Simulation summary

compound  symmetry  case  functional  remark  result
SrB2S4  R-3  +2% biaxial strain in the (0001) plane  MACE-MPA-0 (machine-learned potential)  -  E_strained − E_unstrained 5.086 meV per atom; average in-plane stress (tensile positive) 1.701 GPa
carbon tetrafluoride phase II  -  biaxial ε∥ = +1%, (001) plane  r2SCAN+D3(BJ)  -  E_strained − E_unstrained 0.110 meV per atom; average in-plane stress (tensile positive) 0.147 GPa
TaVGe  #74  -0.8% [100] uniaxial strain  PET-OMat-S (machine-learned potential)  -  E_strained − E_unstrained 0.554 meV per atom; stress along the uniaxial loading direction (positive for tension) -1.392 GPa
wurtzite zinc polonide  -  biaxial ε∥ = +3%, (0001) plane  BLYP  -  E_strained − E_unstrained 11.60 meV per atom; average in-plane stress (tensile positive) 1.722 GPa
HfTiRh6  P4/mmm  -2.4% biaxial strain in the (001) plane  PET-MAD-S 1.6 (machine-learned potential)  -  E_strained − E_unstrained 18.44 meV per atom; average in-plane stress (tensile positive) -8.873 GPa
MgLa2ZrO6  R-3  +1% biaxial strain in the (0001) plane  MACE-MPA-0 (machine-learned potential)  -  E_strained − E_unstrained 2.712 meV per atom; average in-plane stress (tensile positive) 3.183 GPa
ordered W0.75Mo0.25O3  #47  biaxially strained by +1.6% in the (010) plane, cell otherwise fixed  DFT (r2SCAN)  -  E_strained − E_unstrained 11.47 meV per atom; average in-plane stress (tensile positive) 8.599 GPa
HgZnSeTe  Pmn21  +0.5% uniaxial strain along [100]  Stillinger-Weber (force field)  -  E_strained − E_unstrained 0.098 meV per atom; stress along the uniaxial loading direction (positive for tension) 0.230 GPa
ZrMo2SiC4  #156  biaxial ε∥ = +1%, (11-20) plane  PET-OMAD-S (machine-learned potential)  -  E_strained − E_unstrained 2.102 meV per atom; average in-plane stress (tensile positive) 2.708 GPa
VCd3  #221  -1% [110] uniaxial strain  MACE-MPA-0 (machine-learned potential)  not the ground state  E_strained − E_unstrained 0.436 meV per atom; stress along the uniaxial loading direction (positive for tension) -0.722 GPa
Ag2CdSnTeS2Se  Cm  +1.2% uniaxial strain along [010]  PET-MAD-S 1.6+D3(BJ) (machine-learned potential)  -  E_strained − E_unstrained 0.395 meV per atom; stress along the uniaxial loading direction (positive for tension) 0.407 GPa
VCoGe2  #129  biaxial ε∥ = -1%, (001) plane  SevenNet-l3i5 (machine-learned potential)  -  E_strained − E_unstrained 2.024 meV per atom; average in-plane stress (tensile positive) -2.355 GPa